Calculated properties

Q: What does LDA on r²SCAN+rVV10 geometries give for a freestanding Hf0.5Zr0.5O2 membrane with (110) faces and 4 cation layers, derived from the centrosymmetric Pbcn polymorph (Miller indices referred to a 5.0 × 5.7 × 5.2 Å cell, alternating Hf and Zr planes, 3 H2O adsorbed per 39 Å² cell on each surface) (remark: not checked against measurements)?
A: The energy of the crystal that it was cut from relative to the bulk monoclinic (P21/c) phase is 194.3 meV per cation.